compound, space group, theory, coherence fraction κC/(κP + κC) at 300 K from r2SCAN BTE calculations [%], "ratio of κL in the most conductive direction to that in the least conductive at 300 K (Boltzmann transport, r²SCAN)", minimum principal component of κph(300 K) from the BTE at the r²SCAN level [W/(m·K)], mean phonon Γ/ω at 300 K (r2SCAN BTE) [%], average lattice thermal conductivity at 300 K from the Boltzmann transport equation with r2SCAN [W/(m·K)]
SnW2O8, "P2/c, no. 13", Boltzmann equation in r²SCAN, 3.44, 1.42, 7.73, 1.35, 9.05